Simulation summary

[SevenNet-0 (machine-learned potential)] lanthanum hafnium oxide (La2HfO5) (C2/c): mean atomic volume = 15.4 Å3/atom
[HSEsol] ZrNbRe2 intermetallic (P4/mmm), shear strain of +3.38% between the [100] and [001] directions: lowest zone-center optical phonon frequency (negative if imaginary) = 129.8 cm-1
[r2SCAN+SOC] Ga7P5As2 (R3m) (remark: doubtful: it includes the strain energy of another functional's geometry): E_f = -0.50 eV per atom
[r²SCAN] BeMg3TeS3 (Cm): static dielectric constant κ = 9.0